First-principles data

According to r2SCAN, Tc in Au has a d(SFE)/dc of 3.009 mJ/m² per at.%, a γ_SFE (pure host metal) of 32.428 mJ/m² and a misfit volume ΔV of -0.630 Å3. According to r2SCAN+rVV10, cubic ZnTe(110) with a tetragonal Ta5Si3(110) overlayer has a shortest nearest-neighbour distance across the interface of 2.69 Å and an interface dipole Δ of -0.08 eV. According to r2SCAN with HSE06 band edges, CuAl on Ge(001) (remark: this method failed its lab check) has a Schottky barrier height for electrons of 0.48 eV and a Schottky barrier height for holes of 0.17 eV. According to r2SCAN, the interface between crystalline TaTi and a-Al2O3 (remark: a learned potential made the glass; this method failed its lab check) has a metal gate effective work function of 3.862 eV.